First-principles data

Compound & Case & Method & Remark & Base-10 logarithm of the forward reaction rate constant in s⁻¹ at 200 °C & Base-10 logarithm of the forward reaction rate constant in s⁻¹ at 300 °C & Base-10 logarithm of the forward reaction rate constant in s⁻¹ at 400 °C & Base-10 logarithm of the per-site reverse rate constant in s⁻¹ at 300 °C and unit coverages \\
\hline
HCOOH* → CHOH* + O* on Cp-precovered Rh(211) (1.7 Cp/nm²) & A = 1.78 nm² & harmonic transition-state theory on r2SCAN+rVV10//rev-vdW-DF2 & the same calculation in rev-vdW-DF2 missed its lab check on clean surfaces' barriers; the barrier may be too high, as the path starts above the reactants' lowest state; the search may have missed a lower arrangement of the layer; the slab's lower magnetic state isn't used & 1.1 & 3.0 & 4.3 & 0.6 \\